| formula | space group | system | method | remark | result |
|---|---|---|---|---|---|
| RuF5* → RuF4* + F* on Ru(0001) precovered with 7.9 NH/nm² | - | supercell area of 1.02 nm² | r2SCAN+rVV10//rev-vdW-DF2 | the same calculation in rev-vdW-DF2 missed its lab check on clean surfaces' barriers; the layer rearranges into a higher form than its reference, and a lower one may exist | energy barrier for the surface reaction from the adsorbed initial state 0.66 eV; TS energy vs. gas-phase reactant -4.16 eV; change in apparent activation energy relative to the clean surface, both measured from the gas phase 0.36 eV |
| C(100)-(2×1):H diamond, singly H-terminated dimer atoms | - | etch step (*C)2CH2 + H(g) → (*C)CH3 + *C• (H• breaking the C-C back bond; once the site has reacted with 1 H2), 1.01 nm² supercell | r2SCAN+rVV10 | - | q_Bader(H, reacting atom) at the TS -0.07 e |
| rutile SnO2 | - | complex formed by a Ga substitutional on Sn and a Ga substitutional on Sn, charge -1, spin 1/2, about Cs symmetry, nucleus: Ga with 6 O at 1.92 to 2.17 Å, part of the defect, 2.17 Å from the atom with the most spin | DD-PBE0 on HSE06 geometries | the isotropic part lacks core polarization | isotropic hyperfine parameter a(⁶⁹Ga) -31.8 MHz; Ga-69 dipolar hyperfine constant A_dip (A∥ = A_iso + 2A_dip) -0.23 MHz |
| wurtzite GaN | P63mc | Sc on Ga's site next to interstitial N, net spin 2 μB at charge +1 and 1 μB at charge 0 | HISS + one-dimensional multiphonon theory with HSE06 coupling | such values missed their lab check badly, and real capture can be far faster | direct MPE hole capture cross section at 300 K (initial charge 0) 8.7e-16 cm² |
| θ-Al2O3 | C2/m | Hf on Al's site, charge 0, spin 1/2, on the Al site with 6 O at a mean 1.93 Å, about Cs symmetry, nucleus: O with 3 Al at 1.75 to 1.88 Å, 3.43 Å from the atom with the most spin | HSE06 | - | isotropic ¹⁷O hyperfine constant A_iso -29.1 MHz; ¹⁷O anisotropic HFCC A_aniso (A∥ = A_iso + 2A_aniso) -2.67 MHz; electric quadrupole interaction constant eQV_zz/h of O-17 2.95 MHz; quadrupole asymmetry parameter 0.23; Voronoi spin population of the atom 0.040 electrons; integrated s spin density inside the atomic PAW sphere 0.003 electrons |
| nitrogen on the oxygen site with added fluorine near the interface of a-HfO2 on a-In2O3 | - | d_int = 2.3 Å (in a-In2O3, from interface #1) | HSE06 | one site in one model; includes a wider rearrangement of the stack; not checked against measurements | energy to release F to an interstitial site 5.8 Å into amorphous In2O3, Fermi level at the CBM of amorphous In2O3 1.81 eV |
| the aqueous cleavage of the Si-O bond of Si(OH)2F-OSi(OH)3 (a cluster model of SiO2) by H3PO4 | - | 1 further explicit water, etchant at 1 mol/L, associative path | ωB97M-V/C-PCM//B3LYP-D4 | this method missed its lab check | ΔG‡ at 25 °C (maximum rise in G from the reactants or any prior minimum) 56.5 kJ/mol; log10(k_Eyring/s⁻¹) per bond at 25 °C with 1 mol/L etchant 2.9 |
| pristine Cu2O (111) facet | - | surface Cu atom (bonded to O, and to Cl of the adsorbate; 0.7 Å below the adsorbate-free surface's top heavy atom) beside reacted SiHCl3 (split into Cl2HSi (on Cu and O) and Cl (on Cu)), θ = 0.81 nm⁻² | HSE06 ΔSCF on r2SCAN+rVV10 geometries | its lab check passed, but had no case like this; another termination may be more stable; the surface is metastable, as it has a lower form; includes a rearrangement of the slab; other products may be lower; less sure for a transition metal in a compound | Cu 2p3/2 binding energy shift relative to the substrate peak 0.34 eV |
| zinc-blende ZnS | F-43m | P on Zn's site | DD-RSH-CAM | - | minimum P–S interatomic distance in charge state -1 2.28 Å; displacement of P from the lattice site in charge state -1 0.87 Å; minimum P–S interatomic distance in charge state -2 2.28 Å; displacement of P from the lattice site in charge state -2 1.44 Å; minimum P–S interatomic distance in charge state -3 2.18 Å; displacement of P from the lattice site in charge state -3 1.83 Å |
| shorted capacitor of polar (Pca21) Hf0.5Zr0.5O2 (001) on Ti-ended TiN(111) and under RuAl(110) | - | 8 cation planes thick, ordered alloy, rock-salt TiN and CsCl-type RuAl strained to fit the film, abrupt single-domain model, polarization counted from cubic fluorite, polarized toward the top interface | PBEsol with a finer k-mesh on r2SCAN+rVV10 geometries | the same calculation in HSE06 missed its lab check | φBn at the interface where P points from the electrode into the film 0.83 eV; conduction-band offset from the electrode Fermi level (P toward the interface) 1.61 eV; hole Schottky barrier height with polarization pointing away from the interface 3.24 eV; hole injection barrier at the electrode to which the polarization points 2.46 eV |
| amorphous gallium zinc oxide with an atomic Ga:Zn ratio of 1:1 | - | Ga atom (bonded to 4 O; 3.81 Å from the defect) at an O vacancy holding one H (charge -1; as H on metal; the missing O was bonded to 2 Ga and 1 Zn; nearest metals Ga at 1.2 Å, Ga at 1.8 Å, Zn at 2.1 Å, Ga at 3.4 Å and Ga at 3.7 Å) | r2SCAN | such values missed their lab check; a learned potential made the glass; metals trap two of the electrons | ⁷¹Ga QCC (C_Q) 14.7 MHz; η (EFG) 0.19 |
| aqueous cleavage of the Ge-H bond of GeH2(GeH3)-H (a cluster model of germanium) by HF with H3O⁺ | - | 1 M pre-complexed etchant, +3 explicit H2O, direct reaction, no adduct formed | r2SCAN-D4/SMD//B3LYP-D4 | this method missed its lab check; the change with temperature is unreliable; ωB97M-V's barriers for Ge and SiGe are far above those from measured etch rates | lg(k/s⁻¹) per bond from Eyring theory at 80 °C and c(preassociated etchant) = 1 mol/L -6.5 |